Calculated properties

1. InS, freestanding sheet: optB88-vdW electron affinity 5.09 eV